Simulation summary

Calculations on GeN2OSi (P1) (+1.5% biaxial strain in the (001) plane, other dimensions held) with PET-OMat-S (machine-learned potential) yield a lowest zone-center optical phonon frequency (negative if imaginary) of 147.6 cm⁻¹.
With DFT-PBEsol, we obtain for Al5P2As3 (I-4m2) (-1% biaxial strain in the (110) plane) a lowest zone-center optical phonon frequency (negative if imaginary) of 74.13 cm⁻¹, a mean clamped-ion dielectric constant of 8.982 and a long-wavelength refractive index n∞ averaged over polarisation directions of 2.997.
With DFT-PBEsol, we obtain for InRu3Zr2 (P4/mmm) a lowest zone-center optical phonon frequency (negative if imaginary) of 91.38 cm⁻¹, a basal-plane ρe-ph at 300 K of 9.094 micro-ohm cm, a phonon-limited electrical resistivity ρc at 300 K of 9.019 micro-ohm cm, an electron-phonon mass enhancement parameter λ of 0.230 and a mean free path le of conduction electrons at 300 K of 18.63 nm.
Calculations on B6NbTa2 (P6/mmm) with DFT-PBEsol yield a lowest zone-center optical phonon frequency (negative if imaginary) of 149.1 cm⁻¹, a basal-plane ρe-ph at 300 K of 10.10 micro-ohm cm, a phonon-limited electrical resistivity ρc at 300 K of 10.00 micro-ohm cm, an electron-phonon mass enhancement parameter λ of 0.786 and a mean free path le of conduction electrons at 300 K of 6.682 nm.
Calculations on CuIn2Ir (Pmmm) with DFT-PBEsol yield a lowest zone-center optical phonon frequency (negative if imaginary) of 86.28 cm⁻¹.
With PET-OMat-S (machine-learned potential), we obtain for InSb2Zr (Amm2) a lowest zone-center optical phonon frequency (negative if imaginary) of 50.75 cm⁻¹.
With DFT (r2SCAN), we obtain for Hg3S3SeZn (R3m) a lowest zone-center optical phonon frequency (negative if imaginary) of 15.54 cm⁻¹.
Calculations on AlGa5N5P (P3m1) with PET-OMat-S (machine-learned potential) yield a lowest zone-center optical phonon frequency (negative if imaginary) of 62.98 cm⁻¹.
With hybrid DFT (HSE06), we obtain for InIr2Y2 (Immm) a lowest zone-center optical phonon frequency (negative if imaginary) of 81.88 cm⁻¹.
Calculations on ThCr2Si2-type Co2Si2Sr (-0.5% biaxial strain in the (001) plane) with MACE-MPA-0 (machine-learned potential) yield a lowest zone-center optical phonon frequency (negative if imaginary) of 143.9 cm⁻¹.
With PET-OMat-S+D3(BJ) (machine-learned potential), we obtain for ordered Zr0.5Ti0.5S3 (Pm) a lowest zone-center optical phonon frequency (negative if imaginary) of 71.43 cm⁻¹.
With PET-OMat-S+D3(BJ) (machine-learned potential), we obtain for C4CuN3 (Ima2) a lowest zone-center optical phonon frequency (negative if imaginary) of 64.77 cm⁻¹.
With rVV10, we obtain for indium monosulfide (InS) (R-3m) (+3% shear strain between [11-20] and [0001]) a lowest zone-center optical phonon frequency (negative if imaginary) of 44.16 cm⁻¹.
With SevenNet-0 (machine-learned potential), we obtain for TaW2ReP4 (C2) a lowest zone-center optical phonon frequency (negative if imaginary) of 14.13 cm⁻¹.
Calculations on ZrAuIn (P63mc) with PET-OMAD-S (machine-learned potential) yield a lowest zone-center optical phonon frequency (negative if imaginary) of 68.08 cm⁻¹.
Calculations on ClN3Pb (P2_1/m) with DFT (r2SCAN) yield a lowest zone-center optical phonon frequency (negative if imaginary) of 27.68 cm⁻¹, a mean clamped-ion dielectric constant of 4.859 and a long-wavelength refractive index n∞ averaged over polarisation directions of 2.204.